Computed values

HISS run on O_i near the a-HfO2/a-In3GaZn2O8 interface, 4.3 Å into the amorphous In3GaZn2O8 from interface 2, bonded to 1 In + 2 O at charge +2, bonded to 3 In + 1 Zn at charge -2 (remark: one site in one model; a metastable level in HSE06; not converged with the cell's size; its depth differs with its charge; the same calculation in HSE06 missed its lab check) finished: (+2/+1) charge transition level above the a-In3GaZn2O8 VBM = 1.53 eV